First-principles data

According to PET-OMat-S (machine-learned potential), NiCu2Al3 in P4/mmm has a V/N of 12.8 A^3/atom. According to r2SCAN+rVV10, HfNiAuAl(10-10) surface in P-3m1 (11.0 Å film) has an E_surf of 2.54 J m-2.